Calculated properties

In4SbBi3 (space group P4mm)
functional: DFT-PBE
energy relative to the Pmma order with 25% unlike pairs: 0.013 meV/atom